Calculated properties

CuBiSeTe, neutral Se-on-Te antisite in a sheet, 32-atom cell, from the pure elements by HSE06 (remark: doubtful: it includes the strain energy of another functional's geometry) -> formation energy -0.2 eV
GaRhSe₃, neutral Rh-site vacancy in a sheet, 20-atom supercell, referenced to the pure elements by LDA (remark: doubtful: it includes the strain energy of another functional's geometry) -> formation energy 2.2 eV
PdGeSe₄, neutral Ge-site vacancy in a sheet, 36-atom supercell, referenced to the pure elements by HSE06 (remark: doubtful: it includes the strain energy of another functional's geometry) -> formation energy 3.5 eV
BiIrY (P31m), neutral Bi-site vacancy, 27-atom supercell, referenced to the pure elements by r2SCAN -> formation energy 1.9 eV
WZrGe (Pnma), neutral Ge-site vacancy, 24-atom supercell, referenced to the pure elements by PET-OMAD-S (machine-learned potential) -> formation energy 3.6 eV
Ti₃MgC (Pm-3m), neutral Mg-on-Ti antisite defect, 40-atom supercell, referenced to the pure elements by OFR2 (remark: doubtful: it includes the strain energy of another functional's geometry) -> formation energy 1.2 eV
In₅MnCa (P4/mmm), neutral Ca-site vacancy, 28-atom supercell, referenced to the pure elements by r2SCAN -> formation energy 2.0 eV
In₅CsS₈ (C2/m), neutral In-site vacancy (site 2 of 3), 28-atom supercell, referenced to the pure elements by HSE06 -> formation energy 4.0 eV
Cu₃Au₁₃ (Amm2), neutral Cu-site vacancy (next to 10 Au and 2 Cu), copper-rich, 32 atoms/cell by r2SCAN -> formation energy 0.5 eV
Ga₂NP (Cm), neutral Ga-on-P antisite defect (site 2 of 2), 32-atom supercell, referenced to the pure elements by PET-MAD-S 1.6 (machine-learned potential) -> formation energy 2.5 eV
Cd3B2O6 (P-1), neutral Cd interstitial, 44-atom cell, from the pure elements by MACE-MPA-0+D3(BJ) (machine-learned potential) -> formation energy 1.7 eV
Mo₂Ti₆SiC₃ (C2), neutral Mo-site vacancy, 24-atom supercell, referenced to the pure elements by OFR2 (remark: doubtful: it includes the strain energy of another functional's geometry) -> formation energy 0.6 eV
CdPb₅S₃Se₃ (Pmm2), neutral Li in an interstitial position, 24-atom supercell, referenced to the pure elements by PET-OMAD-S (machine-learned potential) -> formation energy -0.7 eV
SnPbS₂ (P3m1), neutral H in an interstitial position, 36-atom supercell, referenced to the pure elements by LDA -> formation energy 0.8 eV
Pd₆CrV (P4/mmm), neutral C in an interstitial position, 32-atom supercell, referenced to the pure elements by SevenNet-0 (machine-learned potential) -> formation energy 1.0 eV
Ir₃Ru₃W₂ (P-6m2), neutral W-on-Ru antisite defect, 24-atom supercell, referenced to the pure elements by r2SCAN+SOC (remark: doubtful: it includes the strain energy of another functional's geometry) -> formation energy 0.9 eV
Zr₂CuNaF₁₁ (P-1), neutral F-site vacancy (site 1 of 6), 30-atom supercell, referenced to the pure elements by SevenNet-l3i5 (machine-learned potential) -> formation energy 3.1 eV
Ni8Sb (I4/mmm), neutral Ni vacancy (next to 11 Ni and 1 Sb), 27-atom cell, Ni-rich by r2SCAN -> formation energy 1.4 eV
PdRhCa₂N (P4/mmm), neutral Pd-site vacancy, 40-atom supercell, referenced to the pure elements by PBEsol -> formation energy 0.4 eV
Cu₄Pt₇ (P-1), neutral Pt-site vacancy (site 2 of 4), copper-rich, 33 atoms/cell by PBEsol -> formation energy 1.2 eV
Be2Zn4SSe5 (P3m1), neutral S-on-Se antisite (site 5 of 5), 48-atom cell, from the pure elements by PBEsol -> formation energy -0.2 eV
Au2AgSn (P4/mmm), neutral Au-on-Ag antisite, 32-atom cell, from the pure elements by PET-OMat-S (machine-learned potential) -> formation energy 0.0 eV
Pt₂Y₇Se₂ (Imm2), neutral Pt-site vacancy, 33-atom supercell, referenced to the pure elements by HSE06 (remark: doubtful: it includes the strain energy of another functional's geometry) -> formation energy 3.9 eV
Y₆AsSe₅ (C2/m), neutral As-on-Se antisite defect (site 2 of 3), 36-atom supercell, referenced to the pure elements by r2SCAN -> formation energy 0.1 eV